| compound | case | method | remark | result |
|---|---|---|---|---|
| Ruddlesden-Popper phase Sr3Ti2O7 | (001)-oriented film under -1% biaxial strain, space group I4/mmm | PBEsol | not checked against measurements | lowest non-acoustic phonon frequency at the gamma point (24-atom cell, LO-TO splitting omitted) 39 cm⁻¹; ω_max(Γ) (optical modes, 24-atom cell, no LO-TO splitting) 841 cm⁻¹ |
| 8-formula-unit CaTiO3 perovskite supercell with 1 Hf substituted for Ti | P1, zero stress | PBEsol | not checked against measurements | lowest non-acoustic phonon frequency at the gamma point (40-atom cell, LO-TO splitting omitted) 79 cm⁻¹; ω_max(Γ) (optical modes, 40-atom cell, no LO-TO splitting) 814 cm⁻¹ |
| a (001) superlattice of anatase TiO2 and SiO2 | 3 and 1 cation planes in turn, stress-free, space group C2 | PBEsol | not checked against measurements | lowest non-acoustic phonon frequency at the gamma point (24-atom cell, LO-TO splitting omitted) 96 cm⁻¹; ω_max(Γ) (optical modes, 24-atom cell, no LO-TO splitting) 842 cm⁻¹ |
| anatase-type TiO2 with Ti-site co-doping by 4 Mg and 8 Ta per 12 formula units | lowest-energy configuration found, relaxed to zero stress, space group P-1 | PBEsol | not checked against measurements | lowest non-acoustic phonon frequency at the gamma point (36-atom cell, LO-TO splitting omitted) 62 cm⁻¹; ω_max(Γ) (optical modes, 36-atom cell, no LO-TO splitting) 911 cm⁻¹ |
| perovskite-type SrTiO3 | (001) film at +3% biaxial strain, space group Ima2 | PBEsol | not checked against measurements | lowest non-acoustic phonon frequency at the gamma point (20-atom cell, LO-TO splitting omitted) 65 cm⁻¹; ω_max(Γ) (optical modes, 20-atom cell, no LO-TO splitting) 802 cm⁻¹ |
| anatase-type TiO2 with O-site co-doping by 1 N and 1 F per 8 formula units | lowest arrangement found, stress-free, space group Cmm2 | PBEsol | not checked against measurements | lowest non-acoustic phonon frequency at the gamma point (24-atom cell, LO-TO splitting omitted) 66 cm⁻¹; ω_max(Γ) (optical modes, 24-atom cell, no LO-TO splitting) 936 cm⁻¹ |
| 8-formula-unit SrTiO3 perovskite supercell with 4 Ba substituted for Sr | one quasi-random cell, (001) film at +3% biaxial strain, space group Ama2 | PBEsol | not checked against measurements; for one orientation of the dopants | lowest non-acoustic phonon frequency at the gamma point (40-atom cell, LO-TO splitting omitted) 65 cm⁻¹; ω_max(Γ) (optical modes, 40-atom cell, no LO-TO splitting) 790 cm⁻¹ |
| anatase TiO2/HfO2 (001) superlattice | layers alternately 2 and 2 cation planes thick, unstressed cell, SG P21/m | PBEsol | not checked against measurements | lowest non-acoustic phonon frequency at the gamma point (24-atom cell, LO-TO splitting omitted) 45 cm⁻¹; ω_max(Γ) (optical modes, 24-atom cell, no LO-TO splitting) 838 cm⁻¹ |
| TiO2:Ca (rutile, 1 Ca_Ti + 1 V_O in 16 f.u.) | lowest arrangement found, stress-free, space group Fmm2 | PBEsol | not checked against measurements; the rutile cell can't hold a distortion that may lower it | lowest non-acoustic phonon frequency at the gamma point (47-atom cell, LO-TO splitting omitted) 53 cm⁻¹; ω_max(Γ) (optical modes, 47-atom cell, no LO-TO splitting) 835 cm⁻¹ |
| perovskite LaAlO3 | (110) film at -2% biaxial strain, space group Imma | PBEsol | not checked against measurements | lowest non-acoustic phonon frequency at the gamma point (20-atom cell, LO-TO splitting omitted) 72 cm⁻¹; ω_max(Γ) (optical modes, 20-atom cell, no LO-TO splitting) 781 cm⁻¹ |
| perovskite SrTiO3:La,Al (1 La_Sr + 1 Al_Ti per 4 f.u.) | (001) epilayer, +1% biaxial strain, most stable atomic arrangement identified, sp. gr. P1 | PBEsol | not checked against measurements; for one orientation of the dopants | lowest non-acoustic phonon frequency at the gamma point (20-atom cell, LO-TO splitting omitted) 30 cm⁻¹; ω_max(Γ) (optical modes, 20-atom cell, no LO-TO splitting) 803 cm⁻¹ |
| perovskite SrTiO3 with 2 Ga for Ti and 1 O vacancy in 8 formula units | lowest arrangement found, stress-free, space group Pm | PBEsol | not checked against measurements; its symmetry isn't settled | lowest non-acoustic phonon frequency at the gamma point (39-atom cell, LO-TO splitting omitted) 21 cm⁻¹; ω_max(Γ) (optical modes, 39-atom cell, no LO-TO splitting) 834 cm⁻¹ |